Computed values

water-induced Al–N bond scission in aqueous Al(OH)F(H2O)-NHAl(OH)2(H2O) (a molecular model of AlN), neat H₂O, hydrolytic route, 3 added explicit H₂O; LC-ωPBE-D3(BJ)/SMD//B3LYP-D4 (remark: this method missed its lab check; the change with temperature is unreliable; the metal has fewer neighbors than in many solids, so may react far more easily than its film; the metal may hold too few waters; ωB97M-V's barriers on metals are below measured ones; forms with a further bridge, which can be much lower, were left out); log₁₀(k_TST/s⁻¹) per bond (pure H₂O, 80 °C): 4.5; log₁₀(k_TST/s⁻¹) per bond (pure H₂O, 160 °C): 4.8
aqueous Si-P hydrolysis of the model cluster Si(OH)3-PH2 (representing phosphorus-doped Si), +3 explicit H2O, pure H2O, associative; PBE0-D3(BJ)/SMD//B3LYP-D4 (remark: this method missed its lab check; the change with temperature is unreliable); log₁₀(k_TST/s⁻¹) per bond (pure H₂O, 80 °C): -1.0; log₁₀(k_TST/s⁻¹) per bond (pure H₂O, 160 °C): -0.2